Calculated properties

Formula	Symmetry	Functional	Result
BaInNb2N5	Pna21	r²SCAN	calculated band gap 2.18 eV
tetragonal Li<sub>2</sub>HgTe<sub>2</sub>	I-42d, tetragonal	r2SCAN+rVV10	net moment 0.00 μB per atom